compound & space group & theory & result \\
\hline
(110) GaAs in contact with Ir & - & GGA-PBEsol & work of separation 4.99 J/m²; Fermi-level pinning slope S 0.10 \\
trigonal strontium dibromide & P-3m1, No. 164 & an estimate of Eu²⁺'s light (r2SCAN+U ΔSCF and a learned potential's force constants) & estimated Stokes shift of the Eu²⁺ emission 0.13 eV; estimated Eu²⁺ emission bandwidth at 300 K 137 meV \\
rhombohedral ordered Mg$_{0.5}$Hg$_{0.5}$O & R-3m, No. 166 & r²SCAN & high-frequency dielectric constant ε$_{∞}$ (r2SCAN) 4.90 \\
tetragonal SrNdAlO$_{4}$ & I4mm, No. 107 & r²SCAN & elongation of the crystal's equilibrium form 1.05; energy of formation of a 5 nm nanocrystal -3.292 eV atom⁻¹ \\
hexagonal LuAuSn(0001) surface & P-6m2, No. 187 & r2SCAN+rVV10 & specific surface energy 1.30 J/m² \\
NV⁻ in 3C-SiC at (−1, −1, −1)% strain & - & r2SCAN with broken-symmetry determinants & singlet-minus-triplet energy difference 0.20 eV \\
rhombohedral yttrium sesquioxide & R-3c, No. 167 & r2SCAN, with faces that PET-OMat relaxed and DFT didn't & E$_{f}$ of a 5 nm particle (ML-relaxed slabs, no DFT relaxation) -3.689 eV atom⁻¹ \\
rhombohedral TiNb$_{7}$B$_{8}$S$_{8}$ & R3m, No. 160 & r²SCAN & E$_{f}$ -1.06 eV atom⁻¹ \\
10^20.7 cm⁻³ Nb-doped WSe$_{2}$ from growth at 1100 °C and anion share 0.45 & - & VASP (PBEsol) & log₁₀ of the free-hole density n$_{h}$ in cm⁻³ 20.70; acceptor transition level relative to the VBM 0.0789 eV; log10 dopant solubility [cm^-3] 21.23; chemical-potential supersaturation -0.383 eV \\
β-zirconium nitride iodide & - & HSE & computed minimum vertical gap between the valence and conduction bands 2.74 eV \\
cubic Ni$_{6}$InSb & Fm-3m, No. 225 & r²SCAN & energy relative to the most stable decomposition products 36 meV per atom; DOS at E$_{F}$ 0.63 per eV per atom \\
triclinic ordered W$_{0.5}$Mo$_{0.5}$O$_{3}$ & P-1, No. 2 & r2SCAN+rVV10 & D$_{calc}$ 6.35 g/cc; energy relative to the most stable decomposition products 51 meV per atom; cohesive energy E$_{c}$ 6.10 eV atom⁻¹ \\